Q: What does rev-vdW-DF2//r2SCAN+rVV10 give for the reaction O-H* + HfCp(OMe)3 → O-Hf(C5H5)(OMe)2* + MeOH (HfCp(OMe)3 = (cyclopentadienyl)trimethoxohafnium) at a full inhibitor layer of butanethiol (bound by BuSH + OH* → C4H9S* + H2O; 3.3 per nm²) on amorphous HfO2 film surface with an areal OH density of 6.7/nm² (1.19 nm² of surface per supercell) (remark: not checked against measurements; a surface atom is drawn up, over an unknown barrier; one patch of a glass that a learned potential made)?
A: The reaction energy (from the separated reactants to the adsorbed products) is 0.23 eV and the reaction energy (from the separated reactants to the separated products) is 0.78 eV.

Q: What does r2SCAN+rVV10 give for the reaction O-H* + MoCl5 → O-MoCl4* + HCl at a full inhibitor layer of (dimethylamino)trimethylsilane (bound by SiMe3(NMe2) + H* → SiC3H9* + C2H7N; 2.3 per nm²) on hydroxylated rutile SnO2(110) carrying 4.7 terminal OH per nm² and 4.7 bridging OH per nm² (1.29 nm² of surface per supercell) (remark: not checked against measurements; sensitive to the slab's thickness)?
A: The reaction energy (from the separated reactants to the separated products) is 1.33 eV.

Q: What does optB88-vdW//r2SCAN+rVV10 give for the reaction Ru(tmm)(CO)3 → Ru(tmm)(CO)2* + CO* (Ru(tmm)(CO)3 = tricarbonyl(trimethylenemethane)ruthenium) at a full inhibitor layer of 1-octanethiol (bound by OctSH → C8H17S* + ½ H2; 5.7 per nm²) on Ru(0001) (clean surface) (1.57 nm² of surface per supercell) (remark: not checked against measurements; the inhibitors move aside, over an unknown barrier)?
A: The reaction energy (from the separated reactants to the adsorbed products) is 2.21 eV.

Q: What does optB88-vdW//r2SCAN+rVV10 give for the reaction Ru(EtCp)2 → C14H17Ru* + H* (by C-H scission; Ru(EtCp)2 = bis(ethylcyclopentadienyl)ruthenium) at a full inhibitor layer of ethanol (bound by EtOH + OH* → C2H5O* + H2O; 3.4 per nm²) on amorphous MoO3 with 4.1 OH per nm² (a model of molybdenum's native oxide) (1.46 nm² cell) (remark: not checked against measurements; its electronic state is in doubt; may be too low, as electrons probably enter the slab's coarsely sampled conduction band; one patch of a glass that a learned potential made; the reference layer relaxed to a lower form)?
A: The reaction energy (from the separated reactants to the adsorbed products) is -0.90 eV.

Task: estimate the RPBE//r2SCAN+rVV10 result for the reaction Hf(NEtMe)4 → Hf(NEtMe)3* + NEtMe* (Hf(NEtMe)4 = tetrakis(ethylmethylamido)hafnium) on (110)-oriented Mo with a (2×1) superstructure of O in threefold hollows (one O per two surface Mo atoms) (1.12 nm² of surface per supercell) (remark: not checked against measurements).
Answer: reaction energy (from the separated reactants to the adsorbed products) 1.72 eV

Q: What does ωB97M-V//r2SCAN+rVV10 give for the reaction N-H* + Ru(tmm)(CO)3 → N-Ru(CO)3(tmm·H)* (Ru(tmm)(CO)3 = tricarbonyl(trimethylenemethane)ruthenium) on silicon (100)-(2×1) surface in which every dimer carries one NH2 group and one hydrogen atom (NH2 always on the same side of the row) (1.18 nm² of surface per supercell) (remark: not checked against measurements)?
A: The reaction energy (from the separated reactants to the adsorbed products) is -0.07 eV.

Task: estimate the rev-vdW-DF2//r2SCAN+rVV10 result for the reaction HfCpCl3 → Hf(C5H5)Cl2* + Cl* (HfCpCl3 = trichloro(cyclopentadienyl)hafnium) on Co(0001) (clean surface) (0.84 nm² of surface per supercell) (remark: not checked against measurements).
Answer: reaction energy (from the separated reactants to the adsorbed products) -1.93 eV

Task: estimate the optB88-vdW//r2SCAN+rVV10 result for the reaction MoO2Cl2 → MoO2Cl* + Cl* at a full inhibitor layer of aniline (bound by aniline → C6H6N* + ½ H2; 3.4 per nm²), less one molecule per cell, on bare WC(0001) with W termination (0.88 nm² of surface per supercell) (remark: not checked against measurements; the layer has a lower form).
Answer: reaction energy (from the separated reactants to the adsorbed products) -4.91 eV